Calculated properties

Calculations on the (10-1) surface of GaAl3Te6 (space group Pm) with r²SCAN+rVV10 yield a surface energy γ of 0.26 J/m².

With r2SCAN, we obtain for the Zn3CoSe4(102) surface (space group I-42m, #121) a surface energy γ of 0.49 J/m².

Calculations on the Li2NiGa(331) surface (space group F-43m, #216) (no spin) with PBEsol yield a surface energy γ of 1.05 J/m².

With r2SCAN, we obtain for the Ca2PbZrO6(11-2) surface (space group P21/c, #14) a surface energy γ of 1.25 J/m².

Calculations on the Pt3In2P2(01-12) surface (space group R-3m, #166) with r²SCAN+rVV10 yield a surface energy γ of 1.18 J/m².

With r2SCAN, we obtain for the CuAl(001) surface (space group Pmma, #51) a surface energy γ of 0.95 J/m².

With r2SCAN, we obtain for the W2OsN(10-10) surface (space group P-6m2, #187) a surface energy γ of 3.29 J/m².

Calculations on the Zr3SnB5(0001) surface (space group P-3m1, #164) with r2SCAN yield a surface energy γ of 0.55 J/m².

With r2SCAN, we obtain for the La2Pd6Si(031) surface (space group Immm, #71) a surface energy γ of 1.25 J/m².

With r2SCAN, we obtain for the Cu7Au5(221) surface (space group C2/m, #12) a surface energy γ of 1.17 J/m².

With PBEsol, we obtain for the BaCoGa6(113) surface (space group P4/mmm, #123) (no spin) a surface energy γ of 0.98 J/m².

With r2SCAN, we obtain for the NaLi6Pb8Cl24(100) surface (space group C2, #5) a surface energy γ of 0.07 J/m².